Simulation summary

formula	symmetry	case	functional	remark	result
tetragonal SrTiO3	-	Pt-on-Ti substitution, charge +1, spin 1/2, about C1 symmetry, nucleus: Ti with 6 O at 1.84 to 2.07 Å, 3.98 Å from the atom with the most spin	hybrid DFT (HSE06)	not checked against measurements; some of the distortion may be the host's own	e²qQ/h of ⁴⁷Ti 8.02 MHz; EFG asymmetry (V_xx − V_yy)/V_zz 0.13
unsupported ultrathin film of rutile-phase GeO2 (P42/mnm) consisting of 6 cation planes parallel to (110)	-	unterminated 2×1 slab cell, 36 Å², 1 Si replacing Ge, dopants in the middle of the slab	r2SCAN+rVV10	not checked against measurements	solution energy (taking up α-cristobalite and giving off rutile GeO2) 0.538 eV per Si; absolute value of the change in the vacuum potential jump on dopant incorporation 0.05 eV
AlN	P63mc	ordered alloy formed by replacing 1 out of every 8 N atoms with Te, B4 parent lattice, cell formula Al8N7Te, cell symmetry P3m1, total charge 0, tensile axis [0001], uniaxial stress conditions	RPBE	-	true stress in tension at 8.8% strain 18.0 GPa
α-Al2O3	-	defect pair of a Ca-on-Al substitution and a Hf-on-Al substitution, charge -1, spin 1/2, about C3 symmetry, nucleus: Al with 6 O at 1.84 to 2.01 Å, 3.52 Å from the atom with the most spin, mean of 3 alike	PBEsol on HSE06 geometries	-	²⁷Al quadrupolar coupling constant -4.09 MHz; net spin within the atom's Voronoi cell 0.001 electrons